Calculated properties

Compound, Case, Method, Remark, "Infrared intensity (per cell, field normal to the surface) [km/mol]"
β-phase Si3N4 (0001) surface with areal densities of 6.0 NH2/nm² and 6.0 NH/nm², "band of the less bonded N-H stretch of hydrogen-bonded NH2 bonded to Hf and Si (one mode per cell) at the reacting site after the step N-HfCl3* + NH3 → N-HfCl2(NH2)* + HCl (earlier: HfCl4 binds at N-H and loses Cl as HCl), cell area 1.5 nm²", DFT (PBEsol), not checked against measurements; the product may have lower forms, 17
α-cristobalite SiO2(101) with 4.9 single silanols per nm², "band of the O-H stretch of hydrogen-bonded OH bonded to Si (one mode per cell) at the reacting site after the step O-H* + Hf(NEt2)4 → O-Hf(NEt2)3* + HNEt2, 1.6 nm² cell", DFT (PBEsol), not checked against measurements; the product may have lower forms, 830
clean (2 × 1) Si(001) surface, "band of the wag of BH2 bonded to two Ge (one mode per cell) at the reacting site after the step BH3(g) → BH2* + H* (at the two atoms of one dimer (bare Ge and bare Ge)), cell area 2.4 nm²", r²SCAN+rVV10, not checked against measurements; the product may have lower forms, 1.5
m-HfO2(-111) surface without adsorbates, "band of the rock of CH3 bonded to N (mixed with the antisymmetric N-C stretch of CH3 bonded to N; the lower in wavenumber of 2 such; 3 modes per cell) at the reacting site after the step SiMe3(NMe2) → SiMe3* + NMe2*, cell area 1.3 nm²", rev-vdW-DF2, not checked against measurements; the product may have lower forms, 3.4
amorphous InGaZnO4 surface with 6.9 OH groups per nm², "band of the rock of CH3 bonded to C (the highest in wavenumber of 3 such; one mode per cell) at the reacting site after the step O-AlMe(OiPr)* + H2O → O-Al(OH)(OiPr)* + CH4 (earlier: AlMe2(OiPr) monomer binds at O-H and loses Me as CH4), cell area 1.2 nm²", DFT (PBEsol), "not checked against measurements; one small patch, and a learned potential made the glass; the product may have lower forms", 0.5
bare Mo(110) surface, "band of the antisymmetric Mo-C stretch of C bonded to three Mo, O and W (the 3rd highest in wavenumber of 3 such; one mode per cell) at the reacting site after the step W(CO)6 → W(CO)5* + CO*, cell area 1.1 nm²", DFT (PBEsol), not checked against measurements; the product may have lower forms, 0.0
Ru(0001) surface with a (2×2) overlayer of O in hcp hollows at 0.25 ML coverage, "band of the rock of CH3 bonded to Al and Ru (the higher in wavenumber of 2 such; one mode per cell) at the reacting site after the step AlMe3 → AlMe2* + Me*, cell area 1.0 nm²", rev-vdW-DF2, not checked against measurements; the product may have lower forms, 0.1
clean Ge(001)-2×1, "band of the bend of SiH bonded to two Cl and Ge (the lower in wavenumber of 2 such; one mode per cell) at the reacting site after the step SiH2Cl2(g) → SiHCl2* + H* (at the two atoms of one dimer (bare Ge and bare Ge)), 2.6 nm² cell", DFT (PBEsol), not checked against measurements; the product may have lower forms, 71